First-principles data

Within PBE0-D3(BJ)//ωB97X-D3(BJ), gaseous BMeBr2 (name: dibromo(methyl)borane) is found to have a vertical ionisation energy (VIE) of 10.23 eV and an adiabatic IE of 9.92 eV. gaseous Ru(allyl)2 (name: bis(allyl)ruthenium) was studied in CCSD(T)//ωB97X-D3(BJ) (remark: not checked against measurements), where its vertical detachment energy (VDE) of the anion equals 1.41 eV. Within PBEsol ΔSCF on r²SCAN+rVV10 geometries, a C atom (in C9H17HfN2; bonded to H, 2 C and Hf; one of 5 alike) of the adsorbed product of the step N-H* + HfCp(NMe2)3 → N-Hf(C5H5)(NMe2)2* + HNMe2 on β-Si3N4(0001) with 6.0 NH2 and 6.0 NH per nm² (coverage 0.67 per nm²) (remark: not checked against measurements; the product may have lower forms) is found to have a C 1s BE shift from gas-phase CpHf(NMe2)3 (reference atom: C bonded to H, 2 C and Hf) of -0.93 eV. Lu6MoSb2 in #189 (r2SCAN-relaxed structure) was studied in PBEsol + Boltzmann transport with a constant mean free path (remark: the same calculation in r2SCAN missed its lab check; without dispersion, so weakly bound layers or chains may lie too far apart; so anisotropic that a polycrystal's value can lie far from the mean), where its apparent Hall density at T = 295 K based on the magnitude of the average R_H equals 0.579 ×10²² cm⁻³ and its Hall mobility per nanometre of carrier mean free path (T = 295 K) equals 1.43 cm²/Vs. the gas-phase dissociative ionization e⁻ + AlCl3(PH3) → AlCl2(PH3)⁺ + Cl + 2 e⁻ was studied in CCSD(T)//ωB97X-D3(BJ) (remark: not checked against measurements), where its thermochemical reaction threshold ΔE(0 K) equals 11.46 eV. the cleavage of the Y-O bond in Y(OH)2(H2O)-OSi(OH)3 (a model cluster for Y silicate) by aqueous HCl (pathway with the new ligand coordinating to the metal first, 3 additional explicit waters, preformed etchant complex at 1 mol/L) was studied in PBE0-D3(BJ)/SMD//B3LYP-D4 (remark: this method missed its lab check; includes the metal's uptake of water; the metal may hold too few waters; forms with a further bridge, which can be much lower, were left out), where its Gibbs free energy of association of the separated reactants into the reactant complex at 25 °C equals -96.0 kJ mol⁻¹, its ΔG‡(TS1) vs. separated reactants (Y–Cl formation, 25 °C) equals -79.7 kJ mol⁻¹, its ΔG of the intermediate vs. separated reactants (bond intact, new ligand other than H2O on the metal, 25 °C) equals -96.6 kJ mol⁻¹, its ΔG of TS2 vs. separated reactants (Y–O cleavage, 25 °C) equals -60.0 kJ mol⁻¹ and its relative Gibbs energy of the post-reaction complex (25 °C, separated reactants as zero) equals -70.1 kJ mol⁻¹. Within ωB97M-V/SMD//B3LYP-D4, the first intermediate (IM1) of the aqueous In(OH)2(H2O)-NHIn(OH)2(H2O) + H3PO4 reaction (In–N cleavage, InN cluster model) (3 further explicit waters, etchant at 1 mol/L, a path on which the metal first binds the new group; at this point: with the bond whole and a new group other than water on the metal) is found to have a bond order (Wiberg) of the In–N linkage to the departing fragment of 0.49, a q_IAO(central In) of 1.57 e and a partial charge on the leaving nitrogen from intrinsic atomic orbital analysis of -1.00 e. Within ωB97M-V//ωB97X-D3(BJ), electron-impact ion-pair formation from gas-phase ReOCl3 giving ReCl3⁺ and O⁻ (remark: not checked against measurements) is found to have a thermochemical reaction threshold ΔE(0 K) of 13.00 eV.